[DFT (PBEsol)] Ir4Tl4AlB [C2/m]: formation energy per atom = 0.05 eV atom⁻¹
[WC] DyMn2Si2 [I4/mmm]: density of states N(E) averaged over approximately EF ± 0.2 eV = 4.159 states/eV per atom, spin polarization near the Fermi level = -68.82 %, largest atomic spin magnetic moment = 4.812 Bohr magnetons
[DFT (PBEsol)] KBeBr3 [Cmc21]: formation energy per atom = -1.45 eV atom⁻¹
[WC] IrAu3 [I4/mmm], at the lattice parameters of IrPt3: density of states N(E) averaged over approximately EF ± 0.2 eV = 0.987 states/eV per atom, Fermi velocity averaged over the Fermi surface = 3.163 10⁵ m/s
[DFT (PBEsol)] Zr3RhPd2Al3 [P-62m]: density of states N(E) averaged over approximately EF ± 0.2 eV = 0.638 states/eV per atom, arithmetic mean of the Voigt and Reuss shear moduli = 49.57 GPa, Hill-averaged Young's modulus = 134.0 GPa, C11 = 223.4 GPa, C12 = 102.0 GPa, C13 = 138.2 GPa
[AM05] NiAl [Cmcm]: calculated energy band gap = 0.00 eV; vs measured: NiAl (CsCl structure, Pm-3m): band gap 0 eV (metallic, no gap)
[DFT (PBEsol)] ZnHfN2 [I-42d]: static dielectric constant = 11.8
[MACE-MPA-0 (machine-learned potential)] LiScPb2O6 [R3]: volume = 13.1 Å3/atom